Compound & Space group & System & Functional & Remark & Result \\
\hline
CaBaGeS₄ & P2₁/m & Br_{S} defect (site 1 of 3), 1 in 16 & r²SCAN & - & substitution energy 0.6 eV \\
CsTiTe2 & C2/c & (001) surface, 11.8 Å film & r²SCAN & - & E_vac − E_CBM 4.1 eV \\
Al₂Sc₃YN₆ & Cm & - & r2SCAN+D3(BJ) & - & calculated bandgap energy 0.9 eV \\
ZnSr₄ & I4/m & - & WC & - & electronic DOS in a window of about ±0.2 eV centered on the Fermi energy 0.981 states/eV per atom \\
Ba2Pt6GeAs & R-3m & (11-20) surface, 6.7 Å film & GGA-PBEsol & - & E_vac − EF 4.4 eV \\
beta-SeO₂ & - & - & optB88-vdW & - & calculated widest DOS gap near the Fermi level EF 3.734 eV; calculated gap between the highest occupied and lowest unoccupied levels 3.734 eV \\
AgRh₂Sr₆ & P3̄1m & - & SevenNet-0 (machine-learned potential) & - & average volume per atom 40 Å^3/atom \\
V2W4CN5 & P3m1 & - & DFT-LDA & - & electronic DOS in a window of about ±0.4 eV centered on the Fermi energy 0.367 states/eV per atom \\
AlTi₂ & P6₃/mmc & V_{Ti}× defect (11-fold site), 36-atom cell, Al-rich & r²SCAN & - & formation energy 1.5 eV \\
CoMo₅Ta₆ & Immm & Cᵢ× defect, 24-atom cell & r²SCAN & - & maximum host-atom displacement 0.313 Å \\
NiPd₉Fe₂ & P4/mmm & V_{Ni}× defect, 48-atom cell, from the pure elements & GGA-PBEsol & - & formation energy 1.1 eV \\
NiPd₂ & I4/mmm & - & PBEsol+SOC & - & total magnetic moment per atom 0.5 μB per atom \\
Ga4Al3As7 & Imm2 & - & r²SCAN & - & unit-cell parameter a 4.012 Å; cell parameter along the b axis 4.012 Å; c 39.67 Å \\
Pd₂PtFe₃(110) slab & Pmmm & 4.3 Å film & PBEsol+DMFT & - & calculated bandgap energy 0.0 eV \\
Cd4HgS4Te & Cm & (010) surface, 4.2 Å film & PET-MAD-S 1.6 (machine-learned potential) & - & surface energy 0.3 J m-2 \\
IrTiSr(100) slab & P4/nmm & 4.3 Å film & r²SCAN & - & surface energy 1.1 J m-2 \\
Ca2W2N5 & C2/m & - & vdW-DF3-opt2 & - & electronic DOS in a window of about ±0.2 eV centered on the Fermi energy 0.191 states/eV per atom \\
RbKCd2As2 & P4mm & neutral Cd interstitial, 24-atom cell, from the pure elements & PET-OMAD-S (machine-learned potential) & - & formation energy 2.0 eV \\
TiHf₆N₇ & R3̄m & Zr_{Hf} defect (site 1 of 3), 16.7% Zr & GGA-PBEsol & - & electronic DOS in a window of about ±0.4 eV centered on the Fermi energy 0.318 states/eV per atom \\
CaSrSb₂O₂Se₃ & Cm & - & r²SCAN & - & Ca–neighbour distance averaged over the 3 closest atoms 2.348 Å; Sr–neighbour distance averaged over the 3 closest atoms 2.502 Å \\
CaZnGe & P63/mmc & (11-20) surface, 6.4 Å film & GGA-PBEsol & - & surface energy 1.2 J m-2 \\
Al₂B₃As₃Sb₂(010) slab & Imm2 & 5.6 Å film & r2SCAN+D3(BJ) & doubtful: the cells may differ in a second way, such as a distortion that only some of them made, so their differences needn't come from the stated change & electronic DOS in a window of about ±0.2 eV centered on the Fermi energy 0.301 states/eV per atom \\
Cu₂Ir₃(101̄1) slab & R3̄m & 9.2 Å film & HSE12s & - & electronic DOS in a window of about ±0.2 eV centered on the Fermi energy 0.680 states/eV per atom \\
Sc6ZnSb2 & P-62m & neutral Sb vacancy, 27-atom cell & r²SCAN & - & average outward movement of the atoms coordinating the defect site 0.017 Å; maximum host-atom displacement 0.145 Å \\
LaYCu2 & Fm-3m & Au substituting for Cu, 1 in 16 & GGA-PBEsol & - & electronic DOS in a window of about ±0.4 eV centered on the Fermi energy 0.889 states/eV per atom \\
V₂Nb₂CN₃(112̄0) slab & P3m1 & 5.8 Å film & r²SCAN & - & E_vac − EF 3.8 eV \\
Cr3Si-type SnMo₃ & - & Na_{Sn} defect, 1 in 8 & GGA-PBEsol & - & substitution energy 3.3 eV \\
Nb₂TaV₂C₅ & C2/m & - & GGA-PBEsol & - & bulk elastic modulus 305 GPa \\
RuCs₄O₄(100) slab & I4/m & 12.8 Å film & r²SCAN & not the ground state & IP 1.6 eV \\
Rb2NiF4 & I4/mmm & neutral Rb vacancy, 28-atom cell & DD-RSH-CAM & - & cell spin magnetic moment 1 Bohr magnetons \\
Rh7Co2 & P-31m & (0001) surface, 12.8 Å film & GGA-PBEsol & not the ground state & total magnetic moment per atom 0.6 μB per atom \\
LaVO3 & R-3c & Zr substituting for La, 1 in 6 & optPBE-vdW & not the ground state & electronic DOS in a window of about ±0.4 eV centered on the Fermi energy 0.439 states/eV per atom; degree of spin polarisation around EF 89.39 %; cell spin magnetic moment 13 Bohr magnetons; maximum site-projected spin moment 2.039 Bohr magnetons \\